Calculated properties

Calculations on one Kr atom in vitreous SiO2 (at the bottleneck of one simulation cell, within a ring of 7 Si and 7 O, centered 2.19 Å from the nearest atom of the unperturbed glass, shortest contact Kr···O 2.63 Å) with transition-state theory on r2SCAN+rVV10 (remark: not checked against measurements; a learned potential made the glass; uncertain by an order of magnitude or more) yield a base-10 logarithm of the gas permeability of that cell in mol/(m·s·Pa) at 200 °C in the dilute limit of -32.8, a base-10 logarithm of the gas permeability of that cell in mol/(m·s·Pa) at 400 °C in the dilute limit of -27.3 and a base-10 logarithm of the gas permeability of that cell in mol/(m·s·Pa) at 900 °C in the dilute limit of -21.8.